First-principles data

Formula	Symmetry	Case	Functional	Result
ThHfO4	C2/c	-	r2SCAN	compression modulus 178 GPa
orthorhombic Y-Pd-Cu-Au compound YPd4Cu6Au2	Immm	(013) facet	r2SCAN	work function Φ 4.44 eV
Li6Sr2HgO6	R-3	-	PBEsol	E_f -1.88 eV/atom
tetragonal Sc-Cu-Al compound ScCu14Al	P4/mmm	-	r2SCAN	shear modulus 53 GPa; Young's modulus E 143 GPa
monoclinic ZnLi4Ge2Te3S4	C2	-	r2SCAN+rVV10	E_f -0.84 eV/atom
monoclinic Mn-Co-Ni-Pt compound MnCoNi3Pt4	Cm	-	r2SCAN	E_f -0.18 eV/atom
orthorhombic Ta-Os-Ga compound Ta2Os5Ga2	Cmcm	(191) facet	r2SCAN	work function Φ 4.77 eV
monoclinic Ti3AlSiN6	P21/m	-	r2SCAN	net magnetization 0.00 μ_B/atom